[HSE06 hybrid DFT] Si₀.₅Ge₀.₅ biaxially strained to match the underlying Si(001) substrate, Ge atom (bonded to 3 Si at 2.40 to 2.47 Å; 2.1 Å from the defect's centre; 2.0 Å into the Si0.5Ge0.5 from the interface) at a Si vacancy (charge -1; spin moment 1 μB; 0.7 Å into the Si0.5Ge0.5 from the interface) in a stack (remark: one small model of the interface): net charge on Ge from ground-state IAO population analysis = -0.19 e
[HSE06 hybrid DFT] GeO₂ on (111) germanium, Ge atom (bonded to 3 Ge at 2.48 to 2.50 Å; 0.0 Å from the defect's centre; 0.5 Å into the Ge from the interface) at a Ge dangling bond (backed by three Ge) (charge -1; 0.5 Å into the Ge from the interface) in a stack (remark: one small model of the interface): net charge on Ge from ground-state IAO population analysis = -0.07 e